Calculations on Mg3Sc4Ta in P4/mmm with r²SCAN+rVV10+SOC yield an electronic density of states near the Fermi level (within about 0.2 eV) of 0.958 states/eV per atom.
Calculations on HfAl5 in Cmmm (uniaxially strained by +2% along [001]) with HSE06 yield an electronic density of states near the Fermi level (within about 0.2 eV) of 0.452 states/eV per atom, an E_strain of 2.009 meV/atom and a uniaxial normal stress (compression negative) of 1.578 GPa.
Calculations on Ir3Ni in P-6m2 with r²SCAN yield an electronic density of states near the Fermi level (within about 0.2 eV) of 1.327 states/eV per atom, a mean Fermi velocity ⟨vF⟩ of 3.555 10⁵ m/s, a directionally averaged bare plasma frequency of 6.877 eV, a Drude ħω_p (ab-plane component) of 6.887 eV, a free-carrier plasma energy in the c direction of 6.858 eV and a ρ × λ (directional average) of 4.956 10⁻¹⁶ Ω m².
With GGA-PBEsol, we obtain for Fe2Si in P-3m1 (-0.5% biaxial strain in the (0001) plane) an electronic density of states near the Fermi level (within about 0.2 eV) of 0.570 states/eV per atom, a near-EF spin polarization of 55.24 %, a maximum local spin moment of 2.545 Bohr magnetons, an E_strain of 0.926 meV/atom and a mean in-plane stress σ∥ (positive = tensile) of -2.819 GPa.
With GGA-PBEsol, we obtain for CaIrSn in P4/nmm (at 4.5 GPa) an electronic density of states near the Fermi level (within about 0.2 eV) of 0.470 states/eV per atom.
Calculations on WCo2Ni in P4/mmm with GGA-PBEsol (remark: doubtful: the average over energy may be far from the value at the Fermi level itself, and can even change the other way) yield an electronic density of states near the Fermi level (within about 0.2 eV) of 0.525 states/eV per atom.
Calculations on HfZrCoNi in Amm2 (ε_biax = +2% in the (001) plane, all other strains zero) with r²SCAN yield an electronic density of states near the Fermi level (within about 0.2 eV) of 0.824 states/eV per atom, a mean Fermi velocity ⟨vF⟩ of 2.947 10⁵ m/s, an E_strain of 12.31 meV/atom and a mean in-plane stress σ∥ (positive = tensile) of 5.842 GPa.
Calculations on PtGe4S2Se3 in R3m with HSE06 yield an electronic density of states near the Fermi level (within about 0.2 eV) of 0.281 states/eV per atom.
Calculations on Zr2HfN3 in Immm (lattice parameters set to Zr2NbN3 values) with SOGGA yield an electronic density of states near the Fermi level (within about 0.2 eV) of 0.303 states/eV per atom.
With HSE06, we obtain for CaAg2In in Fm-3m an electronic density of states near the Fermi level (within about 0.2 eV) of 0.347 states/eV per atom and a mean Fermi velocity ⟨vF⟩ of 9.815 10⁵ m/s.
With TM, we obtain for YZrP2 in R-3m an electronic density of states near the Fermi level (within about 0.2 eV) of 0.377 states/eV per atom and a mean Fermi velocity ⟨vF⟩ of 6.413 10⁵ m/s.
Calculations on NiAs-type ScTe in P63/mmc ([1-100] axis strained by +2%, remaining dimensions unchanged) with AM05 yield an electronic density of states near the Fermi level (within about 0.2 eV) of 0.874 states/eV per atom.
Calculations on LaNi3Si in P4mm (on the lattice of LaPd3Si) with GGA-PBEsol yield an electronic density of states near the Fermi level (within about 0.2 eV) of 0.857 states/eV per atom, a directionally averaged bare plasma frequency of 3.394 eV, a Drude ħω_p (ab-plane component) of 3.054 eV, a free-carrier plasma energy in the c direction of 3.989 eV, a ρ × λ (directional average) of 14.93 10⁻¹⁶ Ω m² and a ρ0λ within the basal plane of 16.97 10⁻¹⁶ Ω m².
Calculations on Hf3BN in R3m with HISS yield an electronic density of states near the Fermi level (within about 0.2 eV) of 0.441 states/eV per atom.
With LAK, we obtain for ZrTe in P-6m2 ([11-20] axis strained by +1.5%, remaining dimensions unchanged) an electronic density of states near the Fermi level (within about 0.2 eV) of 0.148 states/eV per atom, an E_strain of 2.020 meV/atom and a uniaxial normal stress (compression negative) of 1.783 GPa.
Calculations on PbSi2CGe2 in P3m1 with HISS yield an electronic density of states near the Fermi level (within about 0.2 eV) of 0.016 states/eV per atom, a VRH shear modulus G of 68.37 GPa, a Hill-averaged Young's modulus of 165.2 GPa, a C11 of 197.2 GPa, a C12 of 47.70 GPa and a C13 of 34.90 GPa.
With r²SCAN, we obtain for AuCoSe2 in P63/mmc (lattice parameters set to AuCoS2 values) an electronic density of states near the Fermi level (within about 0.2 eV) of 0.162 states/eV per atom.
Calculations on Mg2CdCuS4 in R3m with HSE06 yield an electronic density of states near the Fermi level (within about 0.2 eV) of 0.433 states/eV per atom.
Calculations on Ca2CrO4 in I4/mmm with LDA+U yield an electronic density of states near the Fermi level (within about 0.2 eV) of 0.282 states/eV per atom, a near-EF spin polarization of 100 % and a maximum local spin moment of 1.946 Bohr magnetons.
With GGA-PBEsol, we obtain for Hf2Ti2CN3 in P-3m1 (on the lattice of Hf2Zr2CN3) an electronic density of states near the Fermi level (within about 0.2 eV) of 0.339 states/eV per atom.
With rev-vdW-DF2, we obtain for Y3Zr in Pm-3m an electronic density of states near the Fermi level (within about 0.2 eV) of 1.345 states/eV per atom and a mean Fermi velocity ⟨vF⟩ of 2.978 10⁵ m/s.
With rev-vdW-DF2, we obtain for Zr3MoC2N2 in P-6m2 an electronic density of states near the Fermi level (within about 0.2 eV) of 0.260 states/eV per atom.
Calculations on BaHfSb2 in R-3m (lattice parameters set to BaHfAs2 values) with r²SCAN yield an electronic density of states near the Fermi level (within about 0.2 eV) of 0.190 states/eV per atom and a mean Fermi velocity ⟨vF⟩ of 7.168 10⁵ m/s.
With LDA, we obtain for Ru2Co3Ag in P4/mmm (remark: doubtful) an electronic density of states near the Fermi level (within about 0.2 eV) of 1.196 states/eV per atom.
With HSE06, we obtain for ScPdP in P-62m an electronic density of states near the Fermi level (within about 0.2 eV) of 0.111 states/eV per atom.
Calculations on Mn2Fe2Ni in I4mm (uniaxially strained by +1% along [001]) with r²SCAN yield an electronic density of states near the Fermi level (within about 0.2 eV) of 0.597 states/eV per atom, a near-EF spin polarization of -52.19 %, a maximum local spin moment of 3.847 Bohr magnetons, an E_strain of 0.521 meV/atom and a uniaxial normal stress (compression negative) of 0.919 GPa.
Calculations on Ga3NPAs in P3m1 with GGA-PBEsol yield an electronic density of states near the Fermi level (within about 0.2 eV) of 0.087 states/eV per atom, a VRH shear modulus G of 45.04 GPa, a Hill-averaged Young's modulus of 116.0 GPa, a C11 of 146.1 GPa, a C12 of 63.19 GPa and a C13 of 51.11 GPa.
With r²SCAN, we obtain for InScCu2O2Te2 in P4mm (at 10 GPa) an electronic density of states near the Fermi level (within about 0.2 eV) of 0.204 states/eV per atom.
Calculations on ScMoCr4 in F-43m with AM05+SOC yield an electronic density of states near the Fermi level (within about 0.2 eV) of 0.689 states/eV per atom.
With r²SCAN+D3(BJ)-ATM, we obtain for Mg2Pd3Sn in P-3m1 an electronic density of states near the Fermi level (within about 0.2 eV) of 0.328 states/eV per atom.
Calculations on ZrMo2B2 in I4/mmm (on the lattice of ZrV2B2) with r²SCAN yield an electronic density of states near the Fermi level (within about 0.2 eV) of 0.268 states/eV per atom, a directionally averaged bare plasma frequency of 6.385 eV, a Drude ħω_p (ab-plane component) of 6.595 eV, a free-carrier plasma energy in the c direction of 5.943 eV, a ρ × λ (directional average) of 10.47 10⁻¹⁶ Ω m² and a ρ0λ within the basal plane of 10.05 10⁻¹⁶ Ω m².
With optB88-vdW, we obtain for Hf2S in P-3m1 an electronic density of states near the Fermi level (within about 0.2 eV) of 0.267 states/eV per atom and a mean Fermi velocity ⟨vF⟩ of 4.864 10⁵ m/s.